| Crystal | Space group | Case | Theory | Remark | Volume per atom [Å3/atom] |
|---|---|---|---|---|---|
| BiSbO2Se | Cmmm | biaxially strained by -0.75% in the (001) plane | MACE-MPA-0 (machine-learned potential) | - | 18.1 |
| Al3PtAu2 | P4/mmm | - | HSE06 hybrid DFT | - | 15.5 |
| SiH4 | C2/c | at 8 GPa | PBEsol+D3 | doubtful: it relaxed to a cell whose proportions differ from the given one's by over 8% | 7.3 |
| Zr2AuZn3 | R-3m | - | r2SCAN meta-GGA | - | 17.1 |
| Au3Ag | Pmm2 | - | EAM (force field) | - | 16.9 |
| ordered Sr0.75Ca0.25NiO2 | Pm | - | rigid-ion Morse (force field) | - | 12.8 |
| Co4Cu3Al | Cm | - | DFT (PBEsol) | - | 11.1 |
| Ba3ScBi2O9 | P-3m1 | - | DFT (PBEsol) | - | 15.2 |